Simulation summary

According to MACE-MPA-0 (machine-learned potential), a Te-on-Si substitution (Te_Si) in C40 chromium disilicide (P6₂22, no. 180) (1 in 18) has a ΔE_sub of 3.59 eV.
At the MACE-MPA-0 (machine-learned potential) level, a Se-on-O substitution (Se_O) (6-fold site) in rhombohedral Li₇TaO₆ (R3, no. 146) (1 in 24) shows a ΔE_sub of 4.67 eV.
At the DFT-PBEsol level, a Zr-on-Bi substitution (Zr_Bi) (site 1 of 2) in rhombohedral barium bismuthate (R3̄, no. 148) (1 in 8) shows a ΔE_sub of -7.05 eV.
At the PET-OMat-S (machine-learned potential) level, a Sn-on-Ti substitution (Sn_Ti) in tetragonal CuTi₂Te₄ (I4₁/amd, no. 141) (1 in 8) shows a ΔE_sub of 1.15 eV.
According to r²SCAN+D3(BJ)-ATM, a Br-on-O substitution (Br_O) in cubic scandia (Ia3̄, no. 206) (1 in 24) has a ΔE_sub of 6.57 eV.
At the DFT-HSE06 level, a Ni-on-In substitution (Ni_In) (site 2 of 2) in 3R-indium monoselenide (1 in 14) (remark: doubtful: it includes the strain energy of another functional's geometry) shows a ΔE_sub of 1.52 eV.
According to DFT-r2SCAN, a Cd-on-Li substitution (Cd_Li) (13-fold site) in trigonal Li₂Sb (P31c, no. 159) (1 in 36) has a ΔE_sub of 0.94 eV.
According to DFT (LDA), a Bi-on-S substitution (Bi_S) (site 3 of 3) in enargite-type Cu₃SbS₄ (1 in 16) has a ΔE_sub of 1.47 eV.
According to PET-MAD-S 1.6 (machine-learned potential), Ba substituting for La (6-fold site) in La3RuTe2 (I4/mmm) (1 in 15) has a ΔE_sub of -0.08 eV.
According to r²SCAN+D3(BJ)-ATM, an Al-on-Sn substitution (Al_Sn) (next to 1 Pt and 1 Sn) in triclinic Sr₃PtSn₃ (P1̄, no. 2) (1 in 12) (remark: doubtful: it includes the strain energy of another functional's geometry) has a ΔE_sub of 1.03 eV.
According to SevenNet-0 (machine-learned potential), a Mn-on-vanadium substitution (Mn_V) (6-fold site) in hexagonal NbV₂ (P6₃/mmc, no. 194) (1 in 24) has a ΔE_sub of -0.64 eV.
At the HSE06+D3(BJ) level, a Ge-on-S substitution (Ge_S) in orthorhombic silicon disulfide (1 in 24) shows a ΔE_sub of 3.01 eV.
At the DFT-PBEsol level, Mo substituting for Pt in Pt2Al3 (P-3m1) (1 in 18) (remark: doubtful) shows a ΔE_sub of 3.76 eV.
According to DFT-HSE06, a P-on-N substitution (P_N) (3-fold site) in orthorhombic Hf₃N₂O₃ (Cmc2₁, no. 36) (1 in 8) (remark: doubtful: it includes the strain energy of another functional's geometry) has a ΔE_sub of 2.90 eV.
At the DFT-PBEsol level, Al substituting for Ga in Sc3Rh4Ga (R-3m) (1 in 4) shows a ΔE_sub of -0.41 eV.
According to PET-MAD-S 1.6+D3(BJ) (machine-learned potential), an As-on-Se substitution (As_Se) in trigonal Hf₂TiS₄Se₂ (P3̄m1, no. 164) (1 in 8) has a ΔE_sub of 2.17 eV.